First-principles data

When F diffusion along the Σ13 (31-40)[0001] symmetric tilt grain boundary in hcp Ru is calculated with RPBE (remark: the same calculation in r2SCAN missed its lab check), the activation energy for migration of the F–vacancy pair on Ru sites along [0001] is 1.43 eV, the activation energy for migration of the F–vacancy pair on Ru sites along [5-720] is 1.58 eV, the F_i migration barrier, [0001] direction is 1.01 eV and the F_i migration barrier, [5-720] direction is 1.66 eV.